1. InTiNbO6 [P42nm]: r2SCAN meta-GGA formation energy per atom -2.74 eV atom⁻¹
2. BeGaHfN3 [#9]: an optimally tuned hybrid with spin-orbit coupling calculated Eg 4.03 eV
3. (210)-oriented B2 WMo surface: r2SCAN meta-GGA γ_surf 3.63 J/m^2
4. (201)-oriented Y4C5 surface [#55]: r2SCAN meta-GGA γ_surf 1.04 J/m^2
5. Mg2FeAl3O8 [#44]: r2SCAN+U calculated direct band gap 3.35 eV
6. Fe5Sn [P-3m1]: r2SCAN meta-GGA total magnetic moment per atom 2.18 μB/atom
7. L10 CoNi: r2SCAN meta-GGA density 9.20 g cm⁻³, signed distance to the hull of all other phases (positive above) 11 meV per atom, E_coh 4.68 eV atom⁻¹, electronic density of states at the Fermi level N(EF) 0.61 per eV per atom
8. Mg2InSbTe2 [#160]: HSE06 hybrid DFT calculated direct band gap 1.34 eV
9. MoB2S4 [#164]: r2SCAN+rVV10 volume per atom 15.6 Å³/atom
10. manganese antimony nitride [#115]: r2SCAN meta-GGA density 6.70 g cm⁻³, signed distance to the hull of all other phases (positive above) 30 meV per atom, E_coh 3.76 eV atom⁻¹, electronic density of states at the Fermi level N(EF) 0.15 per eV per atom
11. bismuth orthoniobate [#15]: r2SCAN meta-GGA total magnetic moment per atom 0.00 μB/atom
12. Co5Ga8 [I41/a]: r2SCAN meta-GGA maximum on-site magnetic moment 0.83 μB, saturation magnetisation μ_0M_s 0.00 T, abs(P(EF)) 0.00 %
13. lead(II) molybdate [#141], temperature: 900, bands: hse06, carriers: electrons, doping: 19: AMSET without the carriers' screening of phonons (r2SCAN's bands fitted to HSE06's, with spin-orbit coupling) thermoelectric power from AMSET for 10¹⁹ electrons/cm³ at 900 K -513 μV K⁻¹, maximum n-type power factor at 900 K (AMSET) 2.7 μW/(cm K²), (S²σ)_max along the best-performing axis (n-type, T = 900 K, AMSET) 6.1 μW/(cm K²), n-type power factor anisotropy at 900 K (AMSET, best-axis peak over worst-axis value at the same doping) 5.5, zT_max (n-type, 900 K, assumed κ_lat) 0.22
14. BaAgP [#194]: r2SCAN+rVV10 total magnetic moment per atom 0.00 μB/atom
15. RbBa3Ca12Nb16O48 [Fm-3], wavelength: 633, thickness: 10: r2SCAN, for the best-conducting or the mean polarisation lowest plasmon excitation energy (polarization-averaged or polarized along the best-conducting direction) 2.07 eV
16. Ba4In2Se5 [#166]: HSE06 hybrid DFT calculated Eg 1.58 eV
17. NaSnS2 [#227]: G0W0@r2SCAN G0W0/r2SCAN relative band narrowing at EF -1 %, G0W0 occupied bandwidth (r2SCAN starting point) 1.12 eV, quasiparticle residue ZF at the Fermi surface in G₀W₀ starting from r2SCAN 0.63
18. ScWC2 [#194]: r2SCAN meta-GGA density 9.48 g cm⁻³, signed distance to the hull of all other phases (positive above) 19 meV per atom, E_coh 7.26 eV atom⁻¹, electronic density of states at the Fermi level N(EF) 0.74 per eV per atom
19. BePtS2 [#131], carriers: both: PBEsol, with HSE06's band energies τm (holes) 96 fs, p-type Seebeck coefficient magnitude predicted by that model for 10¹⁸ carriers/cm³ 470 μV K⁻¹, acoustic scattering fraction of the p-type resistivity ρac/ρ (nearest 5%) 10 %, hole density-of-states effective mass (HSE06 bands) 1.09 m_e, μ_amb 311 cm2/V·s
20. MnCrVO6 [P-1]: r2SCAN+DMFT at 600 K with no U on the anions, paramagnetic, at long wavelengths static electronic refractive index (DFT+DMFT) 2.39
21. Mg5Al6O14 [#2]: DD-RSH-CAM calculated Eg 8.77 eV
22. SrBiTi2O6 [Fm-3m]: r2SCAN meta-GGA reflectance difference between polarizations at 633 nm 0 points, a* − b* 26
23. La6BiO12 [R-3]: r2SCAN meta-GGA density 6.51 g cm⁻³, signed distance to the hull of all other phases (positive above) 36 meV per atom, E_coh 6.28 eV atom⁻¹, electronic density of states at the Fermi level N(EF) 0.51 per eV per atom
24. LiZnTaO4 [#74]: r2SCANh electronic part of the relative permittivity (εel) 3.92, lowest zone-center optical phonon frequency 36 cm-1, frequency of the highest optical mode at the Γ point (LO–TO splitting included) 820 cm-1
25. (0001)-oriented Sc3Ni2AuSnSb2 surface [#156], without spin polarization: r2SCAN meta-GGA (remark: may be polar) γ_surf 1.39 J/m^2
26. (103)-oriented dimolybdenum boride surface [#87]: r2SCAN meta-GGA γ_surf 3.25 J/m^2
27. (01-13)-oriented NaTa2CN2 surface [#164]: r2SCAN meta-GGA electron work function 2.59 eV
28. YGe2Si [Cmcm]: r2SCAN+rVV10 transport spin polarisation Pt (negative for minority spin) 0.00 %, √⟨v_F²⟩ 8.35 10⁵ m/s, lowest plasma frequency ωp along any direction 2.87 eV, bulk resistivity times mean free path, ρ0λ 16.2 10⁻¹⁶ Ω m², ρ0λ along the optimal transport axis 11.9 10⁻¹⁶ Ω m², highest ρλ among the transport axes 39.1 10⁻¹⁶ Ω m²
29. B2P2O7F2 [#143]: r2SCAN meta-GGA volume per atom 10.8 Å³/atom
30. Na2MgH4 [I4/mmm]: HSE06 hybrid DFT total magnetic moment per atom 0.00 μB/atom
31. CoNi2Si6 [Immm]: GGA-PBEsol resistivity of a square wire of width 8 nm at 300 K 23.4 μΩ-cm
32. ullmannite-type BiIrS, temperature: 300: Boltzmann equation in r2SCAN+rVV10 directionally averaged lattice thermal conductivity κL at 300 K from the r2SCAN phonon BTE 18.53 W/(m K), κ_lat along the lowest-conductivity axis (T = 300 K, BTE, r²SCAN) 18.53 W/(m K), lattice thermal conductivity anisotropy ratio κ_max/κ_min at 300 K (BTE, r2SCAN) 1.00, average phonon linewidth-to-frequency ratio at 300 K from the Boltzmann transport equation with r2SCAN 0.20 %, off-diagonal fraction κOD/κL at 300 K (BTE, r2SCAN) 0.00 %